Computed values

According to rVV10, an ultrathin sheet of WSeTe (P63mc, #186) (3 ML) has an average nearest-neighbor distance of 2.646 Å, a height difference Δz between the highest and lowest atoms of 17.26 Å and an average spacing between adjacent layers of 6.866 Å.